{"formula": "In3AuP2Te2", "sg": "#115", "xc": "PBEsol", "formation energy [eV/atom]": -0.16}
{"formula": "SnLi2O3", "sg": "#65", "xc": "HSE06", "formation energy [eV/atom]": -1.92}
{"formula": "CuYSe2", "sg": "#156", "xc": "SCAN", "remark": "doubtful: it includes the strain energy of another functional's geometry", "formation energy [eV/atom]": -1.39}
{"formula": "Zn2GeO4", "sg": "#65", "xc": "r²SCAN", "formation energy [eV/atom]": -1.68}
{"formula": "AgLaSb", "sg": "#194", "xc": "r²SCAN", "formation energy [eV/atom]": -0.85}
{"formula": "ZnPd2MgSr", "sg": "#119", "xc": "LDA", "remark": "doubtful: it includes the strain energy of another functional's geometry", "formation energy [eV/atom]": -0.54}
{"formula": "MgHg3S2Te2", "sg": "R3m", "xc": "LDA", "formation energy [eV/atom]": -0.32}
{"formula": "NiPdGeSi", "sg": "#31", "xc": "LDA", "remark": "doubtful: it includes the strain energy of another functional's geometry", "formation energy [eV/atom]": -0.48}
{"formula": "Sc4As3Se", "sg": "Cmmm", "xc": "rev-vdW-DF2", "formation energy [eV/atom]": -1.53}
{"formula": "Li4NI", "sg": "R-3m", "xc": "HSE06", "formation energy [eV/atom]": -0.70}
{"formula": "Ca4SeSF4", "sg": "#12", "xc": "LDA", "remark": "doubtful: it includes the strain energy of another functional's geometry", "formation energy [eV/atom]": -3.34}
{"formula": "Ga2AlAsS3", "sg": "Cm", "xc": "LDA", "formation energy [eV/atom]": -0.76}
{"formula": "Ga2InB2As5", "sg": "#44", "xc": "optB88-vdW", "remark": "doubtful: it includes the strain energy of another functional's geometry", "formation energy [eV/atom]": -0.01}
{"formula": "Mg2Pd2Sc", "sg": "#164", "xc": "revTPSS", "formation energy [eV/atom]": -0.53}
{"formula": "Al2Cu2Pd2TiTa", "sg": "#115", "xc": "SCAN", "formation energy [eV/atom]": -0.53}
{"formula": "Ni3SeO5", "sg": "R3", "xc": "rVV10", "formation energy [eV/atom]": -0.67}
{"formula": "ordered PtI0.75Br1.25", "sg": "#1", "xc": "r²SCAN", "formation energy [eV/atom]": -0.40}
{"formula": "Ru2LaMgGe2", "sg": "#99", "xc": "PET-OMat-S (machine-learned potential)", "formation energy [eV/atom]": -0.52}
{"formula": "SrIrNiB2", "sg": "I-4m2", "xc": "AM05", "remark": "doubtful: it includes the strain energy of another functional's geometry", "formation energy [eV/atom]": -0.37}
{"formula": "half-Heusler IrTaGe", "xc": "r²SCAN", "formation energy [eV/atom]": -0.70}
{"formula": "ordered In0.5Ga0.5P0.25As0.75", "sg": "#25", "xc": "HSE06", "formation energy [eV/atom]": -0.39}
{"formula": "CsCl-type CoSi", "sg": "#221", "xc": "LDA", "formation energy [eV/atom]": -0.54, "observed": "CoSi (FeSi type, P213): formation enthalpy = -24 kcal/mol"}
{"formula": "CuHf3", "sg": "#123", "xc": "HSE06", "formation energy [eV/atom]": -0.04}
{"formula": "Cu2IrTa", "sg": "#139", "xc": "r²SCAN", "formation energy [eV/atom]": -0.19}
{"formula": "SnCoBa2", "sg": "#160", "xc": "PBEsol", "formation energy [eV/atom]": -0.16}
{"formula": "Al2ZnSe3Te", "sg": "#1", "xc": "LDA", "formation energy [eV/atom]": -0.73}
{"formula": "InGeO3", "sg": "#162", "xc": "rVV10", "formation energy [eV/atom]": -1.58}
{"formula": "LaBa2SbO6", "sg": "#225", "xc": "HSE06", "formation energy [eV/atom]": -2.66}
{"formula": "Ga2AlPdSr2", "sg": "#187", "xc": "PET-OMat-S (machine-learned potential)", "formation energy [eV/atom]": -0.51}
{"formula": "K2MgSnS4", "sg": "I-42m", "xc": "TM", "formation energy [eV/atom]": -1.18}
{"formula": "PbZn4SeTe4", "sg": "R3m", "xc": "LDA", "formation energy [eV/atom]": -0.22}
{"formula": "Mn4Ni3Co", "sg": "#229", "xc": "r²SCAN", "formation energy [eV/atom]": -0.31}